Simulation summary

HSE12 run on intermetallic Ag7In6 (10-11) (space group R-3m, rhombohedral), film 14.4 angstroms in thickness finished: workfunction = 4.15 eV
GGA-PBEsol run on lanthanum cobalt oxide (LaCoO3) (space group Pnma, orthorhombic), (001) facet, film 10.8 angstroms in thickness (remark: doubtful) finished: workfunction = 4.92 eV
GGA-PBEsol run on Pt3Pd2 (space group I4/mmm), (110) surface, 5.8 Å film finished: workfunction = 5.54 eV
optB88-vdW run on intermetallic Mo3Co3Al2 (10-10) (space group R32, rhombohedral), film 10.0 angstroms in thickness finished: workfunction = 4.43 eV
r2SCAN meta-GGA run on intermetallic AuAgCuIn (11-20) (space group P3m1, trigonal), film 8.9 angstroms in thickness finished: workfunction = 4.34 eV
r2SCAN meta-GGA run on hafnium selenide (Hf3Se2), ultrathin sheet finished: workfunction = 3.91 eV
HSE06 hybrid DFT run on magnesium platinum silicide (MgPt2Si2) (space group C2/m, monoclinic), (010) facet, film 10.3 angstroms in thickness finished: workfunction = 4.28 eV
r2SCAN meta-GGA run on RuCo2Ni (space group R3m), (11-20) surface, 7.6 Å film (remark: doubtful) finished: workfunction = 4.31 eV
DFT-LDA run on intermetallic Zn3In, slab cut parallel to the (001) plane, ~8 Å thick, outermost In replaced by Pb finished: workfunction = 4.39 eV
HSE06 hybrid DFT run on intermetallic BaSrPt2Ga2 (11-20) (space group P-3m1, trigonal), film 10.9 angstroms in thickness finished: workfunction = 3.07 eV
optB88-vdW run on Nb3Si2 (space group P4/mbm), (100) surface, 16.8 Å film finished: workfunction = 4.61 eV
WC run on LaAgAsF, slab cut parallel to the (100) plane, ~8 Å thick, indexed on the ordered crystal's axes finished: workfunction = 3.63 eV